solid-phase Ti(C₅H₅)Cl₃ (molecular crystal in the P21/m structure, primitive cell of 2 formula units) was studied in rev-vdW-DF2 (remark: this method missed its lab check on differences between like compounds), where its zero-point energy contribution to the sublimation enthalpy equals -2.0 kJ mol⁻¹.
Within BEEF-vdW on rescaled rev-vdW-DF2 geometries, C in place of one Si atom 0.6 Å below the Ni-terminated δ-Ni2Si(100) surface (axes b < a < c) (remark: the same calculation in rev-vdW-DF2 missed its lab check on pure metals) is found to have a solute segregation energy (zero at the corresponding site 3.5 Å deep, negative where this site is more stable) of -0.60 eV.
Interstitial Ti in AlSb (space group F-43m) was studied in hybrid DFT (HSE06) (remark: a lower state may be missing; spin-orbit coupling matters here, and is left out; less sure for a partly filled d or f shell; this method missed its lab check), where its (+/0) charge transition level above the VBM equals 1.65 eV and its (+/0) charge transition level below the CBM equals 0.10 eV.
Within ωB97M-V//r2SCAN+rVV10, the reaction O-H* + Ta(NtBu)(NMe2)3 → O-Ta(NHtBu)(NMe2)3* (Ta(NtBu)(NMe2)3 = (tert-butylimido)tris(dimethylamido)tantalum) on amorphous SiO₂ surface bearing 4.1 OH groups per nm² (surface cell area 1.45 nm²) (remark: not checked against measurements; one patch of a glass that a learned potential made; the reference surface relaxed to a lower form; the slab has a lower form) is found to have a reaction energy from the separated reactants to the adsorbed products of -2.54 eV.